According to RPBE at r2SCAN's lattice, a complex of an Al-on-Zn substitution and H at an interstitial site (Al_Zn–Hᵢ) in ZnSe (charge 0, C3v symmetry, local vibrational mode: the highest of 3, mainly a stretch of Al-H) has a harmonic vibrational frequency (64-site supercell, single k-point) of 1674 cm-1. At the r2SCAN+rVV10 level, the band of the symmetric Hf-O stretch of O bonded to Hf and two Zr (mixed with the skeletal bend at Zr bonded to seven O; one mode per cell) at the reacting site after the step HfCl3* → HfCl2* + Cl* (earlier: HfCl4 dissociates at its bond to Cl) on bare monoclinic ZrO2(-111) (1.3 nm² cell) (remark: such values missed their lab check in r2SCAN+rVV10; the product may have lower forms) shows a harm. freq. of 658 cm-1. At the DFT-PBEsol level, the band of the Si-O stretch of OH bonded to Hf and Si (one mode per cell) at the reacting site after the step Si-O-H* + HfCl4 → Si-O-HfCl3* + HCl (earlier: SiCl4 binds at O-H and loses Cl as HCl, then H2O replaces the grafted group's Cl with OH, releasing HCl (three times)) on α-cristobalite SiO2(101) with 4.9 single silanols per nm² (1.6 nm² cell) (remark: such values missed their lab check in r2SCAN+rVV10; the product may have lower forms) shows a harm. freq. of 814 cm-1. According to r2SCAN+rVV10, the band of the O-H stretch of OH bonded to two Zn (one mode per cell) at the reacting site before the step O-H* + MoO2Cl2 → O-MoO2Cl* + HCl on OH-terminated amorphous InGaZnO₄ (6.9 OH nm⁻²) (in-plane cell area of 1.2 nm²) (remark: such values missed their lab check in r2SCAN+rVV10; one small patch, and a learned potential made the glass) has a harm. freq. of 3762 cm-1, a Morse-estimated fundamental ν_01 of 3573 cm-1 and a ν̃_harm with H replaced by ²H of 2739 cm-1. At the RPBE at r2SCAN's lattice level, a complex of a B-on-Si substitution and H at an interstitial site (B_Si–Hᵢ) in 3C-SiC in F4̄3m (3C polytype, charge 0, C3v symmetry, local vibrational mode: the 2nd highest of 2, in a phonon gap) (remark: its lab check passed, but had no case like this) shows a harm. freq. of 658 cm-1. At the RPBE at r2SCAN's lattice level, S on N's site next to a vacancy of Ga in wurtzite GaN in P63mc (charge +1, C3v symmetry, local vibrational mode: the only one, 2-fold degenerate, in a phonon gap) (remark: its lab check passed, but had no case like this; the ground state's spin is unsure) shows a harm. freq. of 338 cm-1. According to rev-vdW-DF2, the band of the rock of CH3 bonded to C (mixed with the C-C stretch of CH3 bonded to C; the 2nd highest in wavenumber of 3 such; one mode per cell) at the reacting site before the step Et* + H* → C2H6 (earlier: C2H6 dissociates at a bond to H) on bare (111)-oriented Rh (in-plane cell area of 1.0 nm²) (remark: such values missed their lab check in r2SCAN+rVV10) has a harm. freq. of 949 cm-1. At the PBEsol at r2SCAN's lattice level, a complex of an Al-on-La substitution and a Sr-on-La substitution (Al_La–Sr_La) in hexagonal La₂O₃ (charge -1, C1 but nearly Cs symmetry, local vibrational mode: the 2nd highest of 4, mostly of atoms other than the defect's Al) (remark: its lab check passed, but had no case like this) shows a harm. freq. of 638 cm-1. According to HSE06 at r2SCAN's lattice, a complex of a N-on-O substitution and a missing Sc atom (N_O–V_Sc) in cubic Sc₂O₃ (charge -3, C1 symmetry, local vibrational mode: the only one found about its light atoms, mainly a stretch of Sc-N) (remark: its lab check passed, but had no case like this; the defect has a further local mode, which wasn't calculated; may lie within the host's longitudinal optical band) has a harm. freq. of 726 cm-1. According to rev-vdW-DF2, the band of the wag of CH2 bonded to C and N (mixed with the umbrella of CH3 bonded to C; 4 modes per cell) at the reacting site after the step Hf(NEtMe)4 → Hf(NEtMe)3* + NEtMe* on bare Ge(100), with buckled dimers (p(2×2)) (1.3 nm² cell) (remark: the product may have lower forms) has a harmonic vibrational frequency (intensity-weighted average) of 1335 cm-1. According to DFT-PBEsol, the band of the bend of CH bonded to two C, Pt and Ru (mixed with the twist of CH2 bonded to C and Ru; the 3rd highest in wavenumber of 8 such; one mode per cell) at the reacting site after the step Pt(MeCp)Me3 → C9H15Pt* + H* (Pt(MeCp)Me3 dissociates at a C-H bond of the ring's methyl) on bare Ru(0001) (1.0 nm² cell) (remark: such values missed their lab check in r2SCAN+rVV10; the product may have lower forms) has a harm. freq. of 1163 cm-1. At the RPBE at r2SCAN's lattice level, a complex of a N-on-O substitution and a Sb-on-Sn substitution (N_O–Sb_Sn) in cassiterite (SnO₂) (charge 0, Cs symmetry, local vibrational mode: the only one) (remark: its lab check passed, but had no case like this) shows a harm. freq. of 864 cm-1. At the r2SCAN+rVV10 level, the band of the torsion of CH3 bonded to N (one mode per cell) at the reacting site after the step SiMe3* → SiMe2* + Me* (earlier: SiMe3(NMe2) dissociates at its bond to NMe2) on bare (111)-oriented Al (in-plane cell area of 1.1 nm²) (remark: such values missed their lab check in r2SCAN+rVV10; the product may have lower forms) shows a harm. freq. of 310 cm-1. According to PBEsol at r2SCAN's lattice, a complex of a missing S atom and H at an interstitial site (V_S–Hᵢ) in zincblende ZnS (charge -1, C2v symmetry, local vibrational mode: the 2nd highest of 3, a bend or wag of H across its bonds to Zn and Zn) (remark: the cell may be too small) has a harmonic vibrational frequency (64-site supercell, single k-point) of 620 cm-1. According to rev-vdW-DF2, the band of the Si-N stretch of NH2 bonded to Si (mixed with the motion of the slab's own bonds; 6 modes per cell) at the reacting site before the step N-MoF5* + NH3 → N-MoF4(NH2)* + HF (earlier: MoF6 binds at N-H and loses F as HF; one surface proton had also moved) on β-Si3N4(0001) with 6.0 NH2 and 6.0 NH per nm² (1.5 nm² cell) (remark: such values missed their lab check in r2SCAN+rVV10; less sure, as it couples to atoms that were held) has a harmonic vibrational frequency (intensity-weighted average) of 844 cm-1. At the PBEsol at r2SCAN's lattice level, a complex of a N-on-O substitution and a Sc-on-Hf substitution (N_O–Sc_Hf) in ordered Hf₀.₅Zr₀.₅O₂ in Pc (polar orthorhombic phase, Hf and Zr in alternate (001) planes, charge +3, at a 3-fold site of O, C1 symmetry, local vibrational mode: the highest of 2) (remark: its lab check passed, but had no case like this) shows a harm. freq. of 1105 cm-1. According to RPBE, a N-on-Se substitution (N_Se) in 2H-WSe₂ (2H polytype, at the measured lattice, charge 0, C3v symmetry, local vibrational mode: the 2nd highest of 3, 2-fold degenerate) has a harm. freq. of 568 cm-1. At the RPBE at r2SCAN's lattice level, N on O's site next to Ti on In's site in bixbyite In2O3 in Ia-3 (charge +2, C1 symmetry, local vibrational mode: the 2nd highest of 2) (remark: its lab check passed, but had no case like this; may lie within the host's longitudinal optical band) shows a harm. freq. of 651 cm-1. According to DFT-PBEsol, the band of the antisymmetric deformation of CH3 bonded to Si (2 modes per cell) at the reacting site after the step SiH3CH3(g) → SiH3* + CH3* (at two bonded surface atoms (bare Si and bare Si)) on otherwise hydrogen-covered silicon (110) face (in-plane cell area of 1.3 nm²) (remark: the product may have lower forms) has a harmonic vibrational frequency (intensity-weighted average) of 1364 cm-1. According to RPBE at r2SCAN's lattice, a complex of a S-on-As substitution and H at an interstitial site (S_As–Hᵢ) in GaAs (charge 0, C3v symmetry, local vibrational mode: the highest of 4, mainly a stretch of Ga-H) has a harmonic vibrational frequency (64-site supercell, single k-point) of 1617 cm-1. According to r2SCAN+rVV10, the band of the Si-H stretch of SiH3 bonded to Si (the higher in wavenumber of 2 such; 2 modes per cell) at the reacting site after the step Si2H6(g) → Si2H5* + H* (at the two atoms of one dimer (bare Si and bare Si)) on clean (001) surface of Si₀.₅Ge₀.₅, 2×1-reconstructed (in-plane cell area of 2.5 nm²) (remark: the product may have lower forms) has a harmonic vibrational frequency (intensity-weighted average) of 2209 cm-1, a Morse-estimated fundamental ν_01 of 2131 cm-1 and a ν̃_harm with H replaced by ²H of 1595 cm-1. At the DFT-PBEsol level, the band of the antisymmetric deformation of CH3 bonded to three Mo (mixed with the umbrella of CH3 bonded to three Mo; the lower in wavenumber of 2 such; one mode per cell) at the reacting site after the step Pt(MeCp)Me3 → Pt(MeCp)Me2* + Me* on bare (110)-oriented Mo (in-plane cell area of 1.1 nm²) (remark: such values missed their lab check in r2SCAN+rVV10; other bonds also changed, which the equation doesn't show; the product may have lower forms) shows a harm. freq. of 1132 cm-1. At the r2SCAN+rVV10 level, the band of the Mo-O stretch of O bonded to Mo (one mode per cell) at the reacting site after the step O-H* + MoF6 → O-MoF5* + HF on HfO₂(1̄11) (monoclinic, hydroxylated, terminal OH 2.3/nm², bridging OH 2.3/nm²) (in-plane cell area of 1.3 nm²) (remark: such values missed their lab check in r2SCAN+rVV10; other bonds also changed, which the equation doesn't show; the product may have lower forms) shows a harm. freq. of 1014 cm-1 and a ν̃_harm with H replaced by ²H of 1013 cm-1. According to r2SCAN+rVV10, the band of the antisymmetric Mo-F stretch of F bonded to Mo (one mode per cell) at the reacting site after the step MoF6 → MoF5* + F* on bare α-Al2O3(0001) (1.4 nm² cell) (remark: such values missed their lab check in r2SCAN+rVV10; the product may have lower forms; less sure, as it couples to atoms that were held) has a harm. freq. of 632 cm-1.